- VInSbF6 (space group P3, #143): LDA+U calculated band gap 1.8 eV